DFT results

Crystal & Space group & Functional & Result \\
\hline
Zn$_3$PI$_2$Br & Pm & r²SCAN+rVV10 & nearest neighbours (Zn–P) 2.28 Å; nearest neighbours (Zn–Br) 2.60 Å; nearest neighbours (Zn–I) 2.60 Å \\
barium strontium lanthanum oxide Ba$_2$SrLaO$_4$ & P2/m & r2SCAN & nearest neighbours (La–O) 2.49 Å; nearest neighbours (Sr–O) 2.58 Å; nearest neighbours (Ba–O) 2.76 Å \\
chromium manganese indium carbide CrMnInC & P$\bar{3}$m1 & r2SCAN & nearest neighbours (Mn–C) 2.02 Å; nearest neighbours (Cr–C) 2.03 Å; nearest neighbours (Mn–In) 2.89 Å \\
lanthanum iridium silicide La$_3$Ir$_2$Si$_2$ & Cmcm & r2SCAN & nearest neighbours (Ir–Si) 2.47 Å; nearest neighbours (La–Ir) 3.03 Å \\
intermetallic Nb$_2$CoIr$_5$ & Amm2 & r2SCAN & nearest neighbours (Ir–Ir) 2.67 Å; nearest neighbours (Co–Ir) 2.69 Å; nearest neighbours (Nb–Ir) 2.70 Å \\
intermetallic Ca$_2$Pd$_3$ZnSn$_4$ & P$\bar{4}$m2 & r2SCAN & nearest neighbours (Pd–Sn) 2.61 Å; nearest neighbours (Zn–Sn) 2.69 Å; nearest neighbours (Ca–Sn) 3.38 Å \\
rhodium copper germanide Rh$_2$CuGe & P4/mmm & r2SCAN & nearest neighbours (Rh–Cu) 2.57 Å; nearest neighbours (Rh–Ge) 2.57 Å \\
potassium sodium chloride KNa$_2$Cl$_3$ & P$\bar{3}$m1 & r2SCAN & nearest neighbours (Na–Cl) 2.84 Å; nearest neighbours (K–Cl) 3.08 Å \\
Sr2Pd4AgGe3 & P-4m2 & r2SCAN & nearest neighbours (Pd–Ge) 2.46 Å; nearest neighbours (Pd–Ag) 2.66 Å; nearest neighbours (Sr–Pd) 3.31 Å \\
Ag2 Si2 Tb1 & I4/mmm & r2SCAN & nearest neighbours (Si–Si) 2.28 Å; nearest neighbours (Ag–Si) 2.58 Å; nearest neighbours (Tb–Si) 3.14 Å \\
CuAu4 & C2/m & r2SCAN & nearest neighbours (Cu–Au) 2.67 Å \\
Sr4BiNTe & I4mm & r²SCAN+rVV10 & nearest neighbours (Sr–N) 2.49 Å; nearest neighbours (Sr–Te) 3.37 Å; nearest neighbours (Sr–Bi) 3.41 Å \\
beta-potassium hexafluoroaluminate & I4/m & r2SCAN & nearest neighbours (Al–F) 1.78 Å; nearest neighbours (K–F) 2.44 Å \\
Ca2CuAu6 & P-3m1 & r2SCAN & nearest neighbours (Cu–Au) 2.58 Å; nearest neighbours (Ca–Au) 3.08 Å \\
Ba$_2$SnTeSe$_5$ & Cmc2$_1$ & r²SCAN+rVV10 & nearest neighbours (Sn–Se) 2.57 Å; nearest neighbours (Te–Se) 2.57 Å; nearest neighbours (Ba–Se) 3.30 Å \\
Ti2Co3Pt3 & Pmmm & r2SCAN & nearest neighbours (Ti–Co) 2.60 Å; nearest neighbours (Co–Pt) 2.62 Å \\
intermetallic V$_5$W$_4$Zn & P4/mmm & r2SCAN & nearest neighbours (V–W) 2.62 Å; nearest neighbours (V–Zn) 2.64 Å \\
cobalt indium zirconium selenide CoInZrSe$_3$ & Cmcm & r2SCAN & nearest neighbours (Co–Se) 2.38 Å; nearest neighbours (Zr–Se) 2.71 Å; nearest neighbours (In–Se) 3.20 Å \\
FrLa(SeO$_3$)$_2$ & C2/c & r2SCAN & nearest neighbours (Se–O) 1.69 Å; nearest neighbours (La–O) 2.47 Å; nearest neighbours (Fr–O) 3.04 Å \\
intermetallic La$_2$MgAu$_3$Ga$_4$ & P$\bar{4}$m2 & r2SCAN & nearest neighbours (Au–Ga) 2.53 Å; nearest neighbours (Mg–Ga) 2.69 Å; nearest neighbours (La–Ga) 3.34 Å \\
strontium aluminum arsenide SrAl$_2$As$_2$ & R$\bar{3}$m & r²SCAN+rVV10 & nearest neighbours (Al–As) 2.53 Å; nearest neighbours (Sr–As) 3.12 Å \\
niobium nickel germanide NbNi$_4$Ge$_2$ & P4$_2$/mnm & r2SCAN & nearest neighbours (Ni–Ge) 2.33 Å; nearest neighbours (Nb–Ge) 2.78 Å \\
intermetallic Mg$_2$Pd$_3$Ga & P$\bar{3}$m1 & r2SCAN & nearest neighbours (Mg–Pd) 2.66 Å; nearest neighbours (Pd–Ga) 2.69 Å \\
Sn3O4 & P42/mbc & r2SCAN & nearest neighbours (Sn–O) 2.07 Å \\
barium strontium zirconium oxide BaSrZr$_2$O$_6$ & P4/mmm & r2SCAN & nearest neighbours (Zr–O) 2.06 Å; nearest neighbours (Sr–O) 2.91 Å; nearest neighbours (Ba–O) 2.95 Å \\
intermetallic Y$_3$Ni$_8$Ir & R$\bar{3}$m & r2SCAN & nearest neighbours (Ni–Ni) 2.41 Å; nearest neighbours (Ni–Ir) 2.60 Å; nearest neighbours (Y–Ni) 2.85 Å \\
HgIBr & Cmc21 & r²SCAN+rVV10 & nearest neighbours (Hg–Br) 2.50 Å; nearest neighbours (Hg–I) 2.65 Å \\
intermetallic YScPdAg & F$\bar{4}$3m & r2SCAN & nearest neighbours (Sc–Pd) 3.00 Å; nearest neighbours (Y–Ag) 3.00 Å \\
B2 AgCd & - & r2SCAN & nearest neighbours (Ag–Cd) 2.90 Å \\
intermetallic Y$_2$InSn & P2$_1$/m & r2SCAN & nearest neighbours (In–Sn) 2.93 Å; nearest neighbours (Y–In) 3.13 Å; nearest neighbours (Y–Sn) 3.16 Å \\
thallium americium fluoride TlAm$_2$F$_8$ & C2/m & r2SCAN & nearest neighbours (Am–F) 2.27 Å; nearest neighbours (Tl–F) 2.86 Å \\
lithium manganese sulfide LiMn$_3$S$_6$ & C2/m & r2SCAN & nearest neighbours (Mn–S) 2.33 Å; nearest neighbours (Li–S) 2.54 Å \\